Calculated properties

[PET-OMAD-S (machine-learned potential)] Ba₂LaNbO₆ (C2/m), -3.6% biaxial strain in the (001) plane, other dimensions held (remark: without LO-TO splitting): highest Γ-point phonon frequency = 779 1/cm